Simulation summary

tetragonal NbZr<sub>4</sub>Te<sub>4</sub> (I4/m, no. 87) by DFT (r2SCAN) => free-carrier plasma energy without interband screening 2.44 eV, smallest principal Drude plasma energy ħω_p 2.14 eV, lowest plasmon excitation energy 18.21 eV, Q<sub>LSP</sub> (−ε′/ε″) at 633 nm 0.14, total solar absorptance of an opaque surface 49 %, visible transmittance T<sub>vis</sub> at a film thickness of 10 nm 37 %
Ti4Mn5Al (P4/mmm) by DFT (r2SCAN) => free-carrier plasma energy without interband screening 3.99 eV, smallest principal Drude plasma energy ħω_p 2.18 eV, lowest plasmon excitation energy 17.62 eV, total solar absorptance of an opaque surface 43 %, visible transmittance T<sub>vis</sub> at a film thickness of 10 nm 29 %, hyperbolic spectral bandwidth Δ(ħω) 0.00 eV
tetragonal SnAu<sub>9</sub>Ag<sub>2</sub> (P4/mmm, no. 123) by DFT (r2SCAN) => free-carrier plasma energy without interband screening 6.83 eV, smallest principal Drude plasma energy ħω_p 6.59 eV, Q<sub>LSP</sub> (−ε′/ε″) at 633 nm 1.5, total solar absorptance of an opaque surface 23 %, visible transmittance T<sub>vis</sub> at a film thickness of 10 nm 37 %, hyperbolic spectral bandwidth Δ(ħω) 0.00 eV
orthorhombic Sn<sub>4</sub>Pd<sub>4</sub>Y<sub>3</sub> (Immm, no. 71) by DFT (r2SCAN) => free-carrier plasma energy without interband screening 3.66 eV, smallest principal Drude plasma energy ħω_p 1.99 eV, lowest plasmon excitation energy 12.58 eV, Q<sub>LSP</sub> (−ε′/ε″) at 633 nm 0.10, total solar absorptance of an opaque surface 45 %, visible transmittance T<sub>vis</sub> at a film thickness of 10 nm 33 %
V3Mo2Ru (P4/mmm) by DFT (r2SCAN) => free-carrier plasma energy without interband screening 6.13 eV, smallest principal Drude plasma energy ħω_p 5.59 eV, lowest plasmon excitation energy 11.09 eV, total solar absorptance of an opaque surface 34 %, visible transmittance T<sub>vis</sub> at a film thickness of 10 nm 13 %, hyperbolic spectral bandwidth Δ(ħω) 0.00 eV
tetragonal HfMgSc<sub>2</sub> (P4/mmm, no. 123) by DFT (r2SCAN) => free-carrier plasma energy without interband screening 2.96 eV, smallest principal Drude plasma energy ħω_p 1.57 eV, lowest plasmon excitation energy 13.99 eV, Q<sub>LSP</sub> (−ε′/ε″) at 633 nm 0.14, total solar absorptance of an opaque surface 40 %, visible transmittance T<sub>vis</sub> at a film thickness of 10 nm 28 %
ZrCu3Ge2 (C2/m) by DFT (r2SCAN) => free-carrier plasma energy without interband screening 3.77 eV, smallest principal Drude plasma energy ħω_p 3.40 eV, lowest plasmon excitation energy 16.80 eV, total solar absorptance of an opaque surface 44 %, visible transmittance T<sub>vis</sub> at a film thickness of 10 nm 22 %, hyperbolic spectral bandwidth Δ(ħω) 0.00 eV
tetragonal PdNb<sub>4</sub>Ta<sub>4</sub> (I4/mmm, no. 139) by DFT (r2SCAN) => free-carrier plasma energy without interband screening 5.08 eV, smallest principal Drude plasma energy ħω_p 4.69 eV, lowest plasmon excitation energy 13.61 eV, Q<sub>LSP</sub> (−ε′/ε″) at 633 nm 0.38, total solar absorptance of an opaque surface 33 %, visible transmittance T<sub>vis</sub> at a film thickness of 10 nm 20 %
LaPtZnAl2 (P4/nmm) by DFT (r2SCAN) => free-carrier plasma energy without interband screening 4.44 eV, smallest principal Drude plasma energy ħω_p 3.09 eV, lowest plasmon excitation energy 13.86 eV, Q<sub>LSP</sub> (−ε′/ε″) at 633 nm 0.35, total solar absorptance of an opaque surface 38 %, visible transmittance T<sub>vis</sub> at a film thickness of 10 nm 29 %
orthorhombic GaRh<sub>2</sub>Y<sub>6</sub> (Immm, no. 71) by DFT (r2SCAN) => free-carrier plasma energy without interband screening 1.66 eV, smallest principal Drude plasma energy ħω_p 1.49 eV, lowest plasmon excitation energy 12.26 eV, Q<sub>LSP</sub> (−ε′/ε″) at 633 nm 0.06, total solar absorptance of an opaque surface 44 %, visible transmittance T<sub>vis</sub> at a film thickness of 10 nm 24 %
orthorhombic Cu<sub>2</sub>ScY (Amm2, no. 38) by DFT (r2SCAN) => free-carrier plasma energy without interband screening 3.57 eV, smallest principal Drude plasma energy ħω_p 3.12 eV, lowest plasmon excitation energy 12.78 eV, Q<sub>LSP</sub> (−ε′/ε″) at 633 nm 0.88, total solar absorptance of an opaque surface 39 %, visible transmittance T<sub>vis</sub> at a film thickness of 10 nm 44 %
trigonal Pd<sub>2</sub>AcLiGe<sub>2</sub> (P-3m1, no. 164) by DFT (r2SCAN) => free-carrier plasma energy without interband screening 4.86 eV, smallest principal Drude plasma energy ħω_p 4.31 eV, lowest plasmon excitation energy 13.38 eV, Q<sub>LSP</sub> (−ε′/ε″) at 633 nm 0.22, total solar absorptance of an opaque surface 43 %, visible transmittance T<sub>vis</sub> at a film thickness of 10 nm 36 %
alpha-ThC<sub>2</sub> (C2/c, no. 15) by DFT (r2SCAN) => free-carrier plasma energy without interband screening 5.83 eV, smallest principal Drude plasma energy ħω_p 3.74 eV, lowest plasmon excitation energy 15.61 eV, Q<sub>LSP</sub> (−ε′/ε″) at 633 nm 0.48, total solar absorptance of an opaque surface 32 %, visible transmittance T<sub>vis</sub> at a film thickness of 10 nm 44 %
hexagonal Ta<sub>3</sub>AsS<sub>3</sub> (P6<sub>3</sub>/m, no. 176) by DFT (r2SCAN) => free-carrier plasma energy without interband screening 2.24 eV, smallest principal Drude plasma energy ħω_p 1.36 eV, lowest plasmon excitation energy 21.14 eV, total solar absorptance of an opaque surface 59 %, visible transmittance T<sub>vis</sub> at a film thickness of 10 nm 34 %, hyperbolic spectral bandwidth Δ(ħω) 0.00 eV
tetragonal Pt<sub>7</sub>ZrGe<sub>2</sub> (I4/mmm, no. 139) by DFT (r2SCAN) => free-carrier plasma energy without interband screening 4.23 eV, smallest principal Drude plasma energy ħω_p 3.83 eV, lowest plasmon excitation energy 20.94 eV, total solar absorptance of an opaque surface 44 %, visible transmittance T<sub>vis</sub> at a film thickness of 10 nm 13 %, hyperbolic spectral bandwidth Δ(ħω) 0.00 eV
monoclinic ZnNi<sub>2</sub>Sr<sub>2</sub> (C2/c, no. 15) by DFT (r2SCAN) => free-carrier plasma energy without interband screening 3.10 eV, smallest principal Drude plasma energy ħω_p 2.77 eV, lowest plasmon excitation energy 5.97 eV, Q<sub>LSP</sub> (−ε′/ε″) at 633 nm 0.41, total solar absorptance of an opaque surface 42 %, visible transmittance T<sub>vis</sub> at a film thickness of 10 nm 37 %